Computed values

- wurtzite aluminum nitride, vacancy–Li complex (v_N–Li_Al), charge -2, spin 1/2, about Cs symmetry, nucleus: Al with 4 N at 1.86 to 1.91 Å, 5.86 Å from the atom with the most spin, mean of 2 alike: r2SCAN on HSE06 geometries (remark: the isotropic part lacks core polarization) ²⁷Al isotropic hyperfine coupling constant 16.2 MHz, ²⁷Al anisotropic hyperfine constant b (A∥ = a + 2b) 1.42 MHz
- theta-alumina, Si–Si complex (Si_Al–Si_Al), charge +1, spin 1/2, on the Al site with 4 O at a mean 1.77 Å and the Al site with 4 O at a mean 1.77 Å, about Cs symmetry, nucleus: Al with 6 O at 1.86 to 2.06 Å, 3.43 Å from the atom with the most spin, mean of 2 alike: PBEsol on HSE06 geometries (remark: this charge is never the stable one; the isotropic part lacks core polarization) ²⁷Al isotropic hyperfine coupling constant 28.2 MHz, ²⁷Al anisotropic hyperfine constant b (A∥ = a + 2b) 1.40 MHz